GGA-PBEsol run on tetragonal Hg2SeTe (space group P-4m2, no. 115), P-4m2 order with 67% unlike pairs finished: energy per atom referenced to the P-4m2-ordered phase with 33% unlike pairs = 2.892 meV per atom